Simulation summary

Within r²SCAN+rVV10, ZnBeTe2 (space group I-42d) is found to have a crystallographic density D_x of 5.43 g/cc, an energy above the lowest-energy combination of other phases of 5 meV atom⁻¹ and a cohesive energy of 3.12 eV/atom.
orthorhombic KMgBr3 (space group No. 62) was studied in r2SCAN, where its crystallographic density D_x equals 3.51 g/cc, its energy above the lowest-energy combination of other phases equals -8 meV atom⁻¹ and its cohesive energy equals 3.15 eV/atom.
orthorhombic Mg4Te3Se (space group No. 31) was studied in r2SCAN, where its crystallographic density D_x equals 3.65 g/cc, its energy above the lowest-energy combination of other phases equals 7 meV atom⁻¹ and its cohesive energy equals 3.18 eV/atom.
tetragonal ZrWN2 (space group No. 123) was studied in r2SCAN, where its crystallographic density D_x equals 11.41 g/cc, its cohesive energy equals 6.65 eV/atom and its total density of states (TDOS) at E_F equals 0.50 per eV per atom.
hexagonal Mn3Ni (space group No. 194) was studied in r2SCAN, where its crystallographic density D_x equals 7.16 g/cc, its energy above the lowest-energy combination of other phases equals 23 meV atom⁻¹, its cohesive energy equals 3.71 eV/atom and its total density of states (TDOS) at E_F equals 0.43 per eV per atom.
triclinic Na4SiO4 (space group No. 2) was studied in r2SCAN, where its crystallographic density D_x equals 2.69 g/cc, its energy above the lowest-energy combination of other phases equals -71 meV atom⁻¹ and its cohesive energy equals 4.54 eV/atom. In experiments on it, the density is 2.5 g/cm³.
rhombohedral Cs3Ag3As2 (space group No. 166) was studied in r2SCAN, where its crystallographic density D_x equals 5.42 g/cc, its energy above the lowest-energy combination of other phases equals -54 meV atom⁻¹ and its cohesive energy equals 2.49 eV/atom.
Within r2SCAN, Ta2AlC MAX phase (space group No. 194) is found to have a crystallographic density D_x of 11.67 g/cc, an energy above the lowest-energy combination of other phases of 5 meV atom⁻¹, a cohesive energy of 7.37 eV/atom and a total density of states (TDOS) at E_F of 0.31 per eV per atom. In the lab, it shows a density of 11.46 g/cm³.
schafarzikite (FeSb2O4) was studied in r²SCAN+U, where its crystallographic density D_x equals 5.40 g/cc and its energy above the lowest-energy combination of other phases equals -15 meV atom⁻¹. Measurements on FeSb2O4 (P42/mbc) find a density of 5.53 g/cm³ (schafarzikite, single crystal).
Within r2SCAN, W3Re (space group Fm-3m) is found to have a crystallographic density D_x of 19.61 g/cc, a cohesive energy of 7.83 eV/atom and a total density of states (TDOS) at E_F of 0.654 per eV per atom.
rock-salt ZrN (space group Fm-3m) was studied in PBEsol, where its crystallographic density D_x equals 7.41 g/cc, its energy above the lowest-energy combination of other phases equals -97 meV atom⁻¹ and its total density of states (TDOS) at E_F equals 0.33 per eV per atom. In the lab, it shows a density of 7.09 g/cm³ (cubic, 298 K).
Within r2SCAN, KScO2 (space group R-3m) is found to have a crystallographic density D_x of 3.53 g/cc, an energy above the lowest-energy combination of other phases of -108 meV atom⁻¹ and a cohesive energy of 5.66 eV/atom. In the lab, it shows a density of 3.46 g/cm³ (α-NaFeO2 type, powder).
Within r²SCAN+rVV10, monoclinic Rb2AsCl5 (space group No. 14) is found to have a crystallographic density D_x of 3.02 g/cc, an energy above the lowest-energy combination of other phases of 26 meV atom⁻¹ and a cohesive energy of 3.03 eV/atom.
Within r2SCAN, kesterite Cu2BeSnSe4 is found to have a crystallographic density D_x of 5.50 g/cc, an energy above the lowest-energy combination of other phases of 19 meV atom⁻¹ and a cohesive energy of 3.60 eV/atom.
Within r²SCAN+rVV10, monoclinic SbAs3Te6 (space group No. 8) is found to have a crystallographic density D_x of 6.07 g/cc, an energy above the lowest-energy combination of other phases of 12 meV atom⁻¹ and a cohesive energy of 2.73 eV/atom.
Within PBEsol, monoclinic Cd2Ge2Sb3N (space group No. 5) is found to have a crystallographic density D_x of 6.16 g/cc, an energy above the lowest-energy combination of other phases of 180 meV atom⁻¹ and a total density of states (TDOS) at E_F of 0.02 per eV per atom.
hexagonal ScMnSi (space group No. 189) was studied in r2SCAN, where its crystallographic density D_x equals 4.30 g/cc, its energy above the lowest-energy combination of other phases equals 8 meV atom⁻¹, its cohesive energy equals 4.65 eV/atom and its total density of states (TDOS) at E_F equals 0.56 per eV per atom. As measured, it has a density of 4.44 g/cm³ (Fe2P type, X-ray density, X-ray diffraction).
Within r2SCAN, orthorhombic ScAl3N4 (space group No. 38) is found to have a crystallographic density D_x of 3.31 g/cc, an energy above the lowest-energy combination of other phases of 201 meV atom⁻¹ and a cohesive energy of 5.82 eV/atom.
monoclinic CsBiO2 (space group No. 15) was studied in r2SCAN, where its crystallographic density D_x equals 6.32 g/cc, its energy above the lowest-energy combination of other phases equals -16 meV atom⁻¹ and its cohesive energy equals 3.62 eV/atom.
Within r2SCAN, tetragonal CuCd2GaTe4 (space group No. 82) is found to have a crystallographic density D_x of 5.81 g/cc, an energy above the lowest-energy combination of other phases of 13 meV atom⁻¹ and a cohesive energy of 2.69 eV/atom.
Within r2SCAN, monoclinic Ga2Ti7O6 (space group No. 12) is found to have a crystallographic density D_x of 5.34 g/cc, an energy above the lowest-energy combination of other phases of -12 meV atom⁻¹, a cohesive energy of 6.05 eV/atom and a total density of states (TDOS) at E_F of 0.33 per eV per atom.
Within r2SCAN, rhombohedral FeCo3Ge (space group No. 160) is found to have a crystallographic density D_x of 8.82 g/cc, an energy above the lowest-energy combination of other phases of 80 meV atom⁻¹, a cohesive energy of 4.63 eV/atom and a total density of states (TDOS) at E_F of 0.55 per eV per atom.
Within r2SCAN, tetragonal Ag2AlBSe4 (space group No. 82) is found to have a crystallographic density D_x of 5.41 g/cc, an energy above the lowest-energy combination of other phases of 37 meV atom⁻¹ and a cohesive energy of 3.63 eV/atom.
Within r2SCAN, Ti6PtAu (space group Pm-3) is found to have a crystallographic density D_x of 8.71 g/cc, an energy above the lowest-energy combination of other phases of 2 meV atom⁻¹, a cohesive energy of 5.19 eV/atom and a total density of states (TDOS) at E_F of 0.74 per eV per atom.